Calculated properties

Q: What does DFT-r2SCAN give for ThSe2O7 [P21/c]?
A: The bulk modulus K is 69 GPa.

Q: What does DFT-r2SCAN give for the (201) surface of ZrCoSi [Pnma]?
A: The surface energy per unit area is 2.21 J m⁻².

Task: estimate the DFT-PBEsol result for the (001) surface of layered perovskite Sr2MoO4 [I4/mmm].
Answer: surface energy per unit area 0.82 J m⁻²

Task: estimate the DFT-r2SCAN result for the (110) surface of L12 TiIr3 [Pm-3m].
Answer: workfunction 4.56 eV

Q: What does the study of adsorption in HSE06 (starting from r²SCAN's structures) give for the (001) surface plane of Be3Mo2B2 [C2/m]?
A: The energy of adsorption of CO from the Heyd–Scuseria–Ernzerhof (HSE06) functional is -2.232 eV.

Task: estimate the r²SCAN+rVV10 result for Er5As4Se [Immm].
Answer: D_calc 8.67 g cm⁻³, formation energy with respect to competing phases 3 meV per atom and electronic DOS g(E_F) 0.17 per eV per atom

Q: What does DFT-HSE06 give for Ba2Zn2B6O13 [P-1]?
A: The computed VBM–CBM gap is 6.19 eV.

Task: estimate the DFT-r2SCAN result for Ag2CrF8 [P-1].
Answer: bulk modulus K 65 GPa

Q: What does r²SCAN+rVV10 give for Pd2Te3 [R-3m]?
A: The volume is 23.6 Å³/atom.

Task: estimate the DFT-HSE06 result for ScB3O6 [C2].
Answer: computed VBM–CBM gap 6.24 eV

Task: estimate the r²SCAN+rVV10 result for VCuP2Se6 [P1].
Answer: D_calc 4.76 g cm⁻³, formation energy with respect to competing phases -6 meV per atom and energy of cohesion 3.61 eV per atom

Task: estimate the r²SCAN+rVV10 result for Sr3BiN [Pm-3m].
Answer: volume 28.1 Å³/atom

Q: What does DFT-r2SCAN give for the (010) surface plane of BiNaO2 [C2/c]?
A: The surface energy per unit area is 0.22 J m⁻².

Q: What does DFT-PBEsol give for the (201) surface plane of Ti5Te [C2/m]?
A: The surface energy per unit area is 1.59 J m⁻².

Task: estimate the r²SCAN+rVV10 result for GaNaP [C2/m].
Answer: shear modulus G 33 GPa and modulus of elasticity 81 GPa

Q: What does r²SCAN+rVV10 give for YLa2Te4 [I-42d]?
A: The computed VBM–CBM gap is 0.00 eV.